Relaxed structures from a DFT study of these cases:
- Ta in place of one Ni atom in the top plane of the ferromagnetic Ni(100) surface
- Ta in place of one Ni atom 1.7 Å below the ferromagnetic Ni(100) surface
- Ta in place of one Ni atom 3.4 Å below the ferromagnetic Ni(100) surface
- Ta in place of one Ni atom 5.2 Å below the ferromagnetic Ni(100) surface

They can include metastable forms, forms that only their symmetry keeps from distorting, and reference structures, such as a clean host or a free molecule. Many lattices were held, and may come from another functional. Learned potentials proposed many of the starting structures, and made any amorphous part.

A slab (62 Ni and 1 Ta atoms, net moment 34.1 μB), relaxed in rev-vdW-DF2 with the first 18 atoms held:
63
Lattice="7.4071 0 0 0 7.4071 0 0 0 24" pbc="T T F"
Ni 0 0 5.5
Ni 2.469 0 5.5
Ni 4.938 0 5.5
Ni 0 2.469 5.5
Ni 2.469 2.469 5.5
Ni 4.938 2.469 5.5
Ni 0 4.938 5.5
Ni 2.469 4.938 5.5
Ni 4.938 4.938 5.5
Ni 1.234 1.234 7.246
Ni 3.704 1.234 7.246
Ni 6.173 1.234 7.246
Ni 1.234 3.704 7.246
Ni 3.704 3.704 7.246
Ni 6.173 3.704 7.246
Ni 1.234 6.173 7.246
Ni 3.704 6.173 7.246
Ni 6.173 6.173 7.246
Ni 2.47 0 8.999
Ni 4.938 0 9.003
Ni 7.406 0 8.999
Ni 2.47 2.468 8.998
Ni 4.938 2.468 8.999
Ni 7.406 2.468 8.998
Ni 2.47 4.939 8.998
Ni 4.938 4.939 8.999
Ni 7.406 4.939 8.998
Ni 1.235 1.232 10.748
Ni 1.235 3.703 10.733
Ni 3.706 3.703 10.747
Ni 6.17 3.703 10.748
Ni 1.235 6.175 10.748
Ni 3.704 1.234 10.753
Ni 6.172 1.235 10.753
Ni 3.704 6.173 10.753
Ni 6.172 6.172 10.753
Ni 0.003 0 12.502
Ni 2.466 0 12.502
Ni 4.938 0 12.502
Ni 0.008 2.477 12.485
Ni 2.461 2.477 12.484
Ni 4.938 2.472 12.501
Ni 0.008 4.93 12.485
Ni 2.461 4.93 12.484
Ni 4.938 4.935 12.501
Ni 1.235 1.244 14.25
Ni 3.694 3.704 14.249
Ni 6.182 3.703 14.249
Ni 1.235 6.163 14.25
Ni 3.704 1.235 14.257
Ni 6.172 1.235 14.257
Ni 1.235 3.704 14.275
Ni 3.704 6.172 14.257
Ni 6.172 6.172 14.257
Ni 0.005 0 15.974
Ni 2.465 0 15.974
Ni 2.481 2.457 15.97
Ni 4.938 2.473 15.974
Ni 7.395 2.457 15.97
Ni 4.938 4.934 15.974
Ni 2.481 4.95 15.97
Ni 7.395 4.95 15.969
Ta 4.938 0 16.089

A slab (62 Ni and 1 Ta atoms, net moment 34.5 μB), relaxed in rev-vdW-DF2 with the first 18 atoms held:
63
Lattice="7.4071 0 0 0 7.4071 0 0 0 24" pbc="T T F"
Ni 0 0 5.5
Ni 2.469 0 5.5
Ni 4.938 0 5.5
Ni 0 2.469 5.5
Ni 2.469 2.469 5.5
Ni 4.938 2.469 5.5
Ni 0 4.938 5.5
Ni 2.469 4.938 5.5
Ni 4.938 4.938 5.5
Ni 1.234 1.234 7.246
Ni 3.704 1.234 7.246
Ni 6.173 1.234 7.246
Ni 1.234 3.704 7.246
Ni 3.704 3.704 7.246
Ni 6.173 3.704 7.246
Ni 1.234 6.173 7.246
Ni 3.704 6.173 7.246
Ni 6.173 6.173 7.246
Ni 0 0 9.007
Ni 4.938 0 9.006
Ni 2.469 2.469 8.988
Ni 4.94 2.469 9
Ni 7.405 2.469 9.001
Ni 0 4.938 9.006
Ni 2.469 4.94 9
Ni 4.938 4.938 9.006
Ni 2.469 7.405 9
Ni 1.246 1.246 10.748
Ni 3.692 1.246 10.748
Ni 1.246 3.692 10.748
Ni 3.692 3.692 10.747
Ni 6.172 1.238 10.759
Ni 6.172 3.701 10.759
Ni 1.238 6.172 10.759
Ni 3.7 6.172 10.759
Ni 6.172 6.172 10.765
Ni 0.013 0.013 12.501
Ni 2.469 0.003 12.516
Ni 4.925 0.013 12.502
Ni 0.002 2.469 12.516
Ni 2.469 2.469 12.535
Ni 4.936 2.469 12.516
Ni 0.013 4.925 12.502
Ni 2.469 4.936 12.516
Ni 4.925 4.925 12.502
Ni 1.225 1.225 14.299
Ni 3.714 1.225 14.299
Ni 6.173 1.257 14.297
Ni 1.225 3.714 14.299
Ni 3.714 3.714 14.299
Ni 6.173 3.681 14.297
Ni 1.257 6.173 14.297
Ni 3.681 6.173 14.297
Ta 6.172 6.172 14.373
Ni 2.468 0 15.999
Ni 0 2.469 15.999
Ni 2.469 2.47 15.978
Ni 4.939 2.469 15.999
Ni 2.468 4.939 15.999
Ni 0.037 0.037 16.088
Ni 4.901 0.037 16.088
Ni 0.037 4.901 16.088
Ni 4.9 4.901 16.088

A slab (62 Ni and 1 Ta atoms, net moment 34.4 μB), relaxed in rev-vdW-DF2 with the first 18 atoms held:
63
Lattice="7.4071 0 0 0 7.4071 0 0 0 24" pbc="T T F"
Ni 0 0 5.5
Ni 2.469 0 5.5
Ni 4.938 0 5.5
Ni 0 2.469 5.5
Ni 2.469 2.469 5.5
Ni 4.938 2.469 5.5
Ni 0 4.938 5.5
Ni 2.469 4.938 5.5
Ni 4.938 4.938 5.5
Ni 1.234 1.234 7.246
Ni 3.704 1.234 7.246
Ni 6.173 1.234 7.246
Ni 1.234 3.704 7.246
Ni 3.704 3.704 7.246
Ni 6.173 3.704 7.246
Ni 1.234 6.173 7.246
Ni 3.704 6.173 7.246
Ni 6.173 6.173 7.246
Ni 0 0 9.014
Ni 2.474 0 9.003
Ni 4.933 0 9.003
Ni 0 2.474 9.003
Ni 2.48 2.48 8.991
Ni 4.927 2.48 8.991
Ni 0 4.933 9.003
Ni 2.48 4.927 8.991
Ni 4.927 4.927 8.991
Ni 1.255 1.255 10.745
Ni 6.152 1.255 10.745
Ni 1.255 6.152 10.745
Ni 6.152 6.152 10.745
Ni 3.704 1.238 10.766
Ni 1.238 3.704 10.766
Ni 3.704 3.704 10.776
Ni 6.169 3.704 10.766
Ni 3.704 6.169 10.766
Ta 0 0 12.542
Ni 2.491 0 12.547
Ni 4.915 0 12.547
Ni 0 2.492 12.547
Ni 2.468 2.468 12.546
Ni 4.939 2.468 12.546
Ni 0 4.915 12.547
Ni 2.468 4.939 12.546
Ni 4.939 4.939 12.546
Ni 3.703 1.24 14.339
Ni 1.24 3.704 14.339
Ni 3.703 3.704 14.325
Ni 6.167 3.703 14.339
Ni 3.703 6.167 14.339
Ni 1.256 1.256 14.357
Ni 6.151 1.256 14.357
Ni 1.256 6.151 14.357
Ni 6.151 6.151 14.357
Ni 0 0 16.011
Ni 2.476 0 16.039
Ni 4.931 0 16.039
Ni 0 2.476 16.039
Ni 0 4.931 16.039
Ni 2.485 2.485 16.06
Ni 4.921 2.486 16.06
Ni 2.486 4.922 16.061
Ni 4.922 4.922 16.06

A slab (62 Ni and 1 Ta atoms, net moment 34.6 μB), relaxed in rev-vdW-DF2 with the first 18 atoms held:
63
Lattice="7.4071 0 0 0 7.4071 0 0 0 24" pbc="T T F"
Ni 0 0 5.5
Ni 2.469 0 5.5
Ni 4.938 0 5.5
Ni 0 2.469 5.5
Ni 2.469 2.469 5.5
Ni 4.938 2.469 5.5
Ni 0 4.938 5.5
Ni 2.469 4.938 5.5
Ni 4.938 4.938 5.5
Ni 1.234 1.234 7.246
Ni 3.704 1.234 7.246
Ni 6.173 1.234 7.246
Ni 1.234 3.704 7.246
Ni 3.704 3.704 7.246
Ni 6.173 3.704 7.246
Ni 1.234 6.173 7.246
Ni 3.704 6.173 7.246
Ni 6.173 6.173 7.246
Ni 2.486 0.017 8.996
Ni 4.938 0.001 9.015
Ni 7.39 0.017 8.996
Ni 2.47 2.469 9.015
Ni 4.938 2.469 9.02
Ni 7.406 2.469 9.015
Ni 2.486 4.921 8.996
Ni 4.938 4.937 9.015
Ni 7.39 4.921 8.996
Ni 3.702 1.233 10.793
Ni 6.174 1.233 10.793
Ni 1.234 1.258 10.798
Ni 1.234 3.68 10.798
Ni 3.701 3.706 10.793
Ni 6.174 3.706 10.793
Ta 1.234 6.172 10.806
Ni 3.726 6.173 10.798
Ni 6.149 6.173 10.798
Ni 2.493 0.025 12.601
Ni 4.938 0.006 12.576
Ni 7.382 0.025 12.601
Ni 2.476 2.469 12.576
Ni 4.938 2.469 12.563
Ni 7.401 2.469 12.576
Ni 2.494 4.913 12.601
Ni 4.938 4.932 12.576
Ni 7.382 4.914 12.601
Ni 1.234 1.243 14.347
Ni 1.235 3.696 14.347
Ni 1.234 6.173 14.328
Ni 3.711 6.173 14.347
Ni 6.164 6.173 14.347
Ni 3.719 1.25 14.369
Ni 6.158 1.249 14.369
Ni 3.718 3.689 14.369
Ni 6.158 3.688 14.369
Ni 0.002 4.941 16.029
Ni 2.466 4.941 16.029
Ni 0.002 7.405 16.03
Ni 2.466 7.405 16.029
Ni 0.005 2.469 16.052
Ni 2.464 2.469 16.051
Ni 4.938 2.469 16.08
Ni 4.938 4.943 16.051
Ni 4.938 7.402 16.052
